Computed values

When a pair made of an interstitial H atom and C at the O position in m-ZrO2 (charge 0, spin 1/2, on the O site with 3 Zr at a mean 2.09 Å, about C1 symmetry, nucleus: Zr with 6 O at 2.10 to 2.24 Å, 1 C at 2.21 Å and 1 H at 2.25 Å, 2.21 Å from the atom with the most spin) is calculated with HSE06 (remark: this charge is never the stable one; the sign means little, as η is near 1), the quadrupolar coupling constant of ⁹¹Zr is 20.0 MHz and the EFG asymmetry (Vxx − Vyy)/Vzz is 0.94.